According to r²SCAN, Te on the Cl site (Te_{Cl}) in Cd1 Cl3 Fr1 (P63/mmc, No. 194) (1 out of 18) has a total magnetic moment per cell of 0.999 Bohr magnetons and a maximum site-projected spin moment of 0.479 Bohr magnetons.
According to r²SCAN, a neutral F interstitial (F_{i}) in Bi1 Cs1 F6 Hg1 (P312, No. 149) (simulation box of 27 atoms) has a total magnetic moment per cell of 1 Bohr magnetons and a maximum site-projected spin moment of 0.171 Bohr magnetons.
According to PBEsol, Br on the O site (Br_{O}) (site 1 of 2) in As1 Mn1 O6 Sr2 (I4/m, No. 87) (1 out of 24) (remark: doubtful: the moment doesn't fit the electron count, so bands are partly filled on this k-mesh) has a total magnetic moment per cell of 16.85 Bohr magnetons and a maximum site-projected spin moment of 3.433 Bohr magnetons.
At the r2SCAN+D4 level, Ca on the K site (Ca_{K}) in K2 Na2 O4 Th1 (C2/m, No. 12) (1 out of 6) shows a total magnetic moment per cell of 0.997 Bohr magnetons and a maximum site-projected spin moment of 0.023 Bohr magnetons.
At the PBEsol level, a neutral vacancy on the Mg sublattice (V_{Mg}) (6-fold site) in Mg1 O4 Sn1 Zn1 (Cm, No. 8) (simulation box of 28 atoms) shows a total magnetic moment per cell of 1.998 Bohr magnetons and a maximum site-projected spin moment of 0.596 Bohr magnetons.
At the r²SCAN level, Ge on the Sb site (Ge_{Sb}) in La3 O3 Sb1 (P-1, No. 2) (1 out of 4) (remark: doubtful) shows a total magnetic moment per cell of 0.333 Bohr magnetons and a maximum site-projected spin moment of 0.117 Bohr magnetons.
At the PBEsol level, In on the Sr site (In_{Sr}) in Ge1 S5 Sr4 (I4, No. 79) (1 out of 16) shows a total magnetic moment per cell of 1 Bohr magnetons and a maximum site-projected spin moment of 0.275 Bohr magnetons.
At the MS0 level, N on the O site (N_{O}) (site 2 of 4) in O4 S1 Te1 (Cc, No. 9) (1 out of 16) shows a total magnetic moment per cell of 1 Bohr magnetons and a maximum site-projected spin moment of 0.200 Bohr magnetons.
At the PBEsol level, Y on the Mg site (Y_{Mg}) in magnesium cyanamide (R-3m, No. 166) (1 out of 16) (remark: doubtful) shows a total magnetic moment per cell of 0.440 Bohr magnetons and a maximum site-projected spin moment of 0.044 Bohr magnetons.
At the rVV10 level, a neutral vacancy on the As sublattice (V_{As}) in As1 F1 O1 (P21, No. 4) (simulation box of 36 atoms) shows a total magnetic moment per cell of 1 Bohr magnetons and a maximum site-projected spin moment of 0.205 Bohr magnetons.
At the r2SCAN+D3(BJ) level, Se on the Cl site (Se_{Cl}) in a sheet of lithium hafnium chloride (1 out of 24) shows a total magnetic moment per cell of 1 Bohr magnetons and a maximum site-projected spin moment of 0.623 Bohr magnetons.
At the r2SCAN+D3(BJ) level, a neutral vacancy on the H sublattice (V_{H}) in As1 Cs1 H1 (C2/m, No. 12) (simulation box of 54 atoms) shows a total magnetic moment per cell of 0.987 Bohr magnetons and a maximum site-projected spin moment of 0.226 Bohr magnetons.